Simulation summary

crystal & space group & case & functional & calculated bandgap energy [eV] \\
\hline
LaAuSi & Cmcm & - & HSE06 & 0.00 \\
Sc2PtPd & - & (110) film, about 9 Å thick, with Li for the outermost Pd & LDA & 0.00 \\
SiGe3C4 & Cm & - & PBEsol & 1.88 \\
Ga$_{3}$CuIr$_{4}$ & Fmmm & - & r²SCAN+SOC & 0.00 \\
Ca2PbBr6 & C2/m & - & HISS+SOC & 3.99 \\
Pb$_{4}$SSe$_{2}$Te & P4/mmm & (110) surface, film 9.2 angstroms in thickness & r²SCAN+rVV10 & 0.68 \\
AlPt$_{5}$ & Cmmm & (010) surface, film 17.5 angstroms in thickness & HSE06 & 0.00 \\
Zr2RuGe2 & P4/mbm & (100) surface, 16.1 Å film & HSE06 & 0.00 \\
Cu$_{2}$LiSi & Fm$\bar{3}$m & - & optB88-vdW & 0.00 \\
CuNi$_{2}$RuFe$_{2}$ & C2 & - & PBEsol & 0.00 \\
AgFeY$_{3}$ & - & slab cut parallel to the (010) plane, approximately 8 Å thick, indexed in the ordered unit cell, with Cu on the outermost Ag sites & PBEsol & 0.00 \\
Sr$_{2}$Sb$_{2}$Te & - & slab cut parallel to the (101) plane, approximately 12 Å thick, indexed in the ordered unit cell, with Nb on the outermost Sb sites & vdW-DF3-opt1 & 0.00 \\
AuPd$_{8}$Fe$_{2}$ & C2/m & (001) surface, film 11.8 angstroms in thickness & PBEsol & 0.00 \\
SrCd2As2 & P-3m1 & - & r2SCAN & 0.66 \\
Au3GeSb & P-1 & (010) surface, 18.7 Å film & HSE06 & 0.00 \\
RbCaBrI2 & P21/m & (010) surface, 4.6 Å film & r2SCAN & 4.45 \\